Crystal; Symmetry; Theory; DOS effective mass m_d* of the conduction band [m_0]; Effective density of states in the conduction band at 300 K [cm⁻³]; ΔE to next CB [eV]; m_h* [m_0]; Valence-band density-of-states effective mass [m_0]; Valence-band effective DOS at 300 K [cm⁻³]
TlP5 (thallium pentaphosphide); Pmc21; r2SCAN; 1.4; 4.2e+19; 0.25; 1.5; 2.7; 1.1e+20